Crystal  Symmetry  Case  Theory  Result
SnSi5C6  P3m1  In atom occupying a Si lattice site (site 5 of 5), 1/15 substitution  MACE-MPA-0 (machine-learned potential)  substitution energy 2.72 eV
Hf3SeS5  P31m  -  PBE+D3(BJ)  mean electron effective mass 0.53 m_e